Calculated properties

orthorhombic Cu3Ge(001)/tetragonal ThOS(001) junction
functional: r²SCAN+rVV10
remark: this method failed a lab check: work of separation
interface separation energy: 1.03 J/m²

Ag(001) bonded to V-ended cubic perovskite-type SrVO3(001)
functional: r²SCAN+rVV10
work of interfacial separation per unit area: 0.98 J/m²
min(W_sep, 2γ_metal): 0.98 J/m²
Young's contact angle: 104 °
interfacial spacing d: 2.41 Å

ScH2/GaN(10-10) Schottky contact
functional: r²SCAN with HSE06 band edges
remark: this method failed its lab check
n-type barrier height: 1.01 eV
p-type barrier height: 2.14 eV

tetragonal TiAl(101)/monoclinic Mg3P2O8(011) junction
functional: r²SCAN+rVV10
remark: this method failed a lab check: work of separation
interface separation energy: 0.86 J/m²

Ag(111) on TaN-ended Ta2N(11−21) (ε-Fe2N structure)
functional: r²SCAN+rVV10
work of interfacial separation per unit area: 2.52 J/m²
min(W_sep, 2γ_metal): 2.48 J/m²
Young's contact angle: 0 °
interfacial spacing d: 2.37 Å

K(110) bonded to ζ-Fe2N-type Mo2C(101)
functional: r²SCAN+rVV10
interfacial spacing d: 2.21 Å

CdxMg1−xS (x = 0.5625)/ZnSe interface grown on ZnSe(001)
functional: HSE06 + spin-orbit coupling
conduction-band offset (ZnSe minus Cd0.5625Mg0.4375S): 0.316 eV
valence-band offset (Cd0.5625Mg0.4375S minus ZnSe): -0.964 eV
calculated bandgap of Cd0.5625Mg0.4375S: 2.972 eV
calculated bandgap of ZnSe: 2.323 eV

cubic ZnS(110)/tetragonal BaWO4(001) junction
functional: r²SCAN+rVV10
interface separation energy: 0.42 J/m²
minimum interfacial distance: 2.00 Å
interface dipole potential: 1.25 eV

tetragonal YSi2(101)/trigonal Li2CeP2(10-11) junction
functional: r²SCAN+rVV10
remark: this method failed a lab check: work of separation
interface separation energy: 1.30 J/m²

Cu(111) bonded to zircon-type YVO4(110)
functional: r²SCAN+rVV10
interfacial spacing d: 1.99 Å

cubic CsBr(110)/hexagonal MoSe2(0001) junction
functional: r²SCAN+rVV10
interface separation energy: 0.25 J/m²
minimum interfacial distance: 3.65 Å
interface dipole potential: -0.23 eV

hcp Er(10-11)/monoclinic Y2GeO5(10-1) junction
functional: r²SCAN+rVV10
remark: this method failed a lab check: work of separation
interface separation energy: 2.69 J/m²

trigonal SiO2(01-11)/hexagonal CdS(11-20) stack
functional: r²SCAN+rVV10 with HSE06 band edges
valence-band offset (SiO2 minus CdS): -2.11 eV
conduction-band offset (SiO2 minus CdS): 3.56 eV

MAX-phase Ti2AlN(0001)/monoclinic As2Te3(100)
functional: r²SCAN+rVV10 with HSE06 band edges
remark: this method failed a lab check: a barrier's change between two metals on one substrate
n-type barrier height: 0.24 eV
p-type barrier height: 0.42 eV

triclinic Bi4O7(010)/cubic Ge(111) stack
functional: r²SCAN+rVV10 with HSE06 band edges
valence-band offset (Bi4O7 minus Ge): -0.86 eV
conduction-band offset (Bi4O7 minus Ge): 0.56 eV

Nb(110)/ML GeSe
functional: r²SCAN+rVV10
remark: the sheet didn't stay whole
ideal work of separation (unrelaxed): 4.192 J/m²
height of the monolayer above the substrate surface: 2.029 Å
work function Φ of the contact: 4.708 eV
vacuum-level shift ΔE_vac upon sheet adsorption: 0.040 eV